Crystal	System	Functional	Remark	Quadrupole coupling C_Q of ¹⁷O [MHz]
amorphous In-Ga oxide (In:Ga = 1:1)	O atom (bonded to 2 In and 2 Ga; to 1 In and 2 Ga without the defect; 3.15 Å from the defect) at an O vacancy holding two H (charge 0; as two H on metals; the missing O was bonded to 2 In and 1 Ga; nearest metals Ga at 1.7 Å, In at 2.2 Å, In at 2.2 Å, In at 3.6 Å and Ga at 3.7 Å)	LAK on r2SCAN geometries	such values missed their lab check; a learned potential made the glass	3.43